[r2SCAN+rVV10] a shorted capacitor of wurtzite Al0.67Sc0.33N (0001) between Mo(110) electrodes, 6 cation planes thick, ordered alloy with zigzag chains of the rarer cation, bcc Mo strained to fit the film, abrupt single-domain model (remark: the same calculation in HSE06 missed its lab check; the film is so thin that its interfaces distort its middle): conduction-band offset from the electrode Fermi level (P away from the interface) = 0.91 eV, n-type Schottky barrier with polarisation pointing towards the interface = 1.42 eV, EF − EV at the interface that the polarisation points away from = 2.36 eV, hole barrier height for polarization directed toward the interface = 1.85 eV
[r2SCAN+rVV10] shorted GaN thin-film capacitor (wurtzite structure, (0001) orientation) with ZrB2(0001) electrodes terminated by zirconium, 8 cation layers, AlB2-type ZrB2 pseudomorphic to the film, single ferroelectric domain, abrupt junctions (remark: the same calculation in HSE06 missed its lab check; carriers spilled into the film in r2SCAN+rVV10, so barriers and fields reflect a pinned band edge, not the interface; in GaN, electron barriers came out too high and hole barriers too low): conduction-band offset from the electrode Fermi level (P away from the interface) = -1.05 eV, n-type Schottky barrier with polarisation pointing towards the interface = 0.62 eV, EF − EV at the interface that the polarisation points away from = 3.33 eV, hole barrier height for polarization directed toward the interface = 1.66 eV